Q: What does r²SCAN give for KCd₂InTe₃Se (space group Cm) (remark: doubtful: the cell and its end members may not have kept one structure)?
A: The energy of mixing from KCd2InSe4 and KCd2InTe4 in the I-42m structure is 0.978 meV/atom.